1. La2AgCuSi2 (P-6m2): DFT-r2SCAN (remark: doubtful) phonon-limited resistivity at 300 K 64 μΩ cm
2. Cu7Ga (Fm-3m), on the lattice of Cu7Si: DFT-r2SCAN phonon-limited resistivity at 300 K 3 μΩ cm